ordered Hf0.5Ti2.5C2 in P3m1, under an applied pressure of 16 GPa | HSE06 | calculated band-gap energy: 0.0 eV
Ga2Al2BaO7 in P6_3/m, under an applied pressure of 4.5 GPa | rev-vdW-DF2 | calculated band-gap energy: 4.1 eV